DFT results

| Crystal | Space group | Functional | Result | measured |
|---|---|---|---|---|
| orthorhombic La4 Ni1 Rh3 | Pmm2 | r2SCAN | ρ 8.17 g/cm^3; ΔE vs. competing phases 20 meV atom⁻¹; cohesive energy 5.25 eV atom⁻¹; Fermi-level density of states 0.42 per eV per atom | - |
| Li3Cr2(PO4)2F2 | P-1 | r2SCAN+U | ρ 3.25 g/cm^3; ΔE vs. competing phases 36 meV atom⁻¹ | - |
| tetragonal barium yttrium tantalate | - | r2SCAN | ρ 7.05 g/cm^3; ΔE vs. competing phases -85 meV atom⁻¹; cohesive energy 6.80 eV atom⁻¹ | - |
| thortveitite-type manganese pyroarsenate | - | r2SCAN+U | ρ 4.41 g/cm^3; ΔE vs. competing phases -8 meV atom⁻¹ | - |
| orthorhombic Ga2 S1 Te2 | Imm2 | r2SCAN+rVV10 | ρ 5.01 g/cm^3; ΔE vs. competing phases 35 meV atom⁻¹; cohesive energy 3.33 eV atom⁻¹ | - |
| tetragonal B2 Fe3 | P4/mbm | revTPSS | ρ 7.40 g/cm^3; Fermi-level density of states 0.67 per eV per atom | - |
| tetragonal Cr8 Rh1 | I4/mmm | r2SCAN | ρ 7.25 g/cm^3; ΔE vs. competing phases 54 meV atom⁻¹; cohesive energy 3.68 eV atom⁻¹; Fermi-level density of states 0.64 per eV per atom | - |
| ScSbTe | Pnma | r2SCAN+rVV10 | ρ 6.47 g/cm^3; ΔE vs. competing phases 65 meV atom⁻¹; cohesive energy 4.16 eV atom⁻¹ | - |
| X2 phase yttrium orthosilicate | - | r2SCAN | ρ 4.43 g/cm^3; ΔE vs. competing phases -36 meV atom⁻¹; cohesive energy 7.04 eV atom⁻¹ | density 4.54 g/cm³ |
| trigonal GST-427 | - | r2SCAN+rVV10 | ρ 6.34 g/cm^3; cohesive energy 3.09 eV atom⁻¹ | density 6.408 g/cm³ (trigonal, calculated from lattice parameters) |
| monoclinic Cd1 Li1 O2 Rb1 | C2/m | r2SCAN | ρ 5.01 g/cm^3; ΔE vs. competing phases 3 meV atom⁻¹; cohesive energy 3.29 eV atom⁻¹ | - |
| AcAlO3 | Pm-3m | r2SCAN | ρ 8.70 g/cm^3; ΔE vs. competing phases -112 meV atom⁻¹; cohesive energy 6.72 eV atom⁻¹ | - |
| hexagonal Al3 Ca2 Si1 | P6/mmm | r2SCAN | ρ 2.20 g/cm^3; ΔE vs. competing phases 51 meV atom⁻¹; cohesive energy 3.62 eV atom⁻¹; Fermi-level density of states 0.37 per eV per atom | - |
| orthorhombic Ge4 Mn4 Sc3 | Immm | r2SCAN | ρ 5.71 g/cm^3; ΔE vs. competing phases 10 meV atom⁻¹; cohesive energy 4.27 eV atom⁻¹; Fermi-level density of states 0.71 per eV per atom | - |
| orthorhombic magnesium selenate (MgSeO4) | Pnma | r2SCAN | ρ 3.73 g/cm^3; ΔE vs. competing phases -68 meV atom⁻¹; cohesive energy 4.17 eV atom⁻¹ | - |
| trigonal Cr1 V5 | P-3m1 | r2SCAN | ρ 6.42 g/cm^3; cohesive energy 4.46 eV atom⁻¹; Fermi-level density of states 1.14 per eV per atom | - |
| monoclinic Cd3 Mg2 S4 Te1 | Cm | r2SCAN | ρ 4.12 g/cm^3; ΔE vs. competing phases 40 meV atom⁻¹; cohesive energy 3.14 eV atom⁻¹ | - |
| Ti2PbC | P63/mmc | r2SCAN | ρ 8.39 g/cm^3; ΔE vs. competing phases -33 meV atom⁻¹; cohesive energy 5.63 eV atom⁻¹; Fermi-level density of states 0.51 per eV per atom | density 8.55 g/cm³ (theoretical density from lattice parameters) |
| paramontroseite vanadium dioxide | Pnma | r2SCAN | ρ 4.35 g/cm^3; ΔE vs. competing phases 68 meV atom⁻¹; cohesive energy 6.02 eV atom⁻¹; Fermi-level density of states 0.41 per eV per atom | density 4 g/cm³ (paramontroseite, orthorhombic); VO2 (monoclinic, P21/c): cohesive energy 5.9241 eV per atom (0 K) |
| hexagonal Ca1 Ni5 | P6/mmm | PBEsol | ρ 7.02 g/cm^3; Fermi-level density of states 1.18 per eV per atom | density 6.5 g/cm³ |
| tetragonal As1 In2 P1 | P-4m2 | r2SCAN+rVV10 | ρ 5.20 g/cm^3; ΔE vs. competing phases 5 meV atom⁻¹; cohesive energy 3.33 eV atom⁻¹ | - |
| CrVO4-type iron phosphate | - | r2SCAN+U | ρ 3.85 g/cm^3; ΔE vs. competing phases -21 meV atom⁻¹ | density 3.84 g/cm³ (ε, metastable high-pressure polymorph) |
| cubic Al4 Li3 Rh1 | Im-3m | r2SCAN | ρ 3.48 g/cm^3; ΔE vs. competing phases 102 meV atom⁻¹; cohesive energy 3.43 eV atom⁻¹; Fermi-level density of states 0.24 per eV per atom | - |
| monoclinic Ba1 O8 V3 | Cm | r2SCAN | ρ 4.50 g/cm^3; ΔE vs. competing phases 160 meV atom⁻¹; cohesive energy 5.88 eV atom⁻¹ | - |